1. amorphous InGaZnO4, O atom (bonded to 1 Ga and 2 Zn; 3.38 Å from the defect) at an O vacancy (charge 0; the missing O was bonded to 2 In, 1 Ga and 1 Zn; nearest metals In at 1.9 Å, Zn at 2.0 Å, Ga at 2.0 Å, In at 2.1 Å and Zn at 3.3 Å): r²SCAN (remark: not checked against measurements; a learned potential made the glass; with the core hole its sign may differ) initial-state O 1s binding-energy shift (relative to its element's mean in the defect-free film) 0.08 eV, initial-state O 1s binding-energy shift (relative to the same atom without the defect) -0.35 eV